BaMg5Ga2 (space group Immm, No. 71)
functional: r2SCAN
density of states within about 0.4 eV of the Fermi level: 0.377 states/eV per atom